Task: estimate the rev-vdW-DF2 result for the palladium silicide Pd₃Si [Pm3̄m] (using the Ni₃Si cell parameters).
Answer: bulk modulus B 717 GPa

Task: estimate the DFT (PBEsol) result for AuO₆SbSr₂ [C2/m] (using the Sr₂AuBiO₆ cell parameters).
Answer: bulk modulus B 89 GPa

Task: estimate the DFT (PBEsol) result for SnHg3Se2Te2 [Cmm2].
Answer: bulk modulus B 29 GPa

Q: What does MACE-MPA-0 (machine-learned potential) give for intermetallic WFeCo₄Al₂ [R3̄m]?
A: The bulk modulus B is 238 GPa.